Simulation summary

4-atom Ti cluster on TiN(111) terminated by a complete O layer at the positions of the next N layer, lowest-energy isomer identified, without surface reaction by r²SCAN+rVV10 (remark: this method missed its lab check; rests on an intact structure that is metastable against reacting with the surface; its magnetic state differs between methods; an idealized termination) => energy per atom to break the cluster up completely into isolated adatoms on the surface -0.70 eV, binding energy of one atom to the rest of the adsorbed cluster, relative to an isolated adatom (positive if bound) -0.99 eV, energy per atom relative to the bulk metal 0.33 eV, Eb/n relative to isolated gas-phase atoms (positive = bound) 4.55 eV, energy to split into supported clusters of 2 and 2 atoms -0.90 eV
2-atom Cu cluster on the clean buckled-dimer Si(100)-p(2×2) surface, lowest-energy isomer identified, without surface reaction by DFT (PBEsol) (remark: the same calculation in r2SCAN+rVV10 missed its lab check; may include a change of the surface itself; an atom lies within the surface) => energy per atom to break the cluster up completely into isolated adatoms on the surface 0.09 eV, binding energy of one atom to the rest of the adsorbed cluster, relative to an isolated adatom (positive if bound) 0.18 eV, energy per atom relative to the bulk metal 0.68 eV, Eb/n relative to isolated gas-phase atoms (positive = bound) 3.40 eV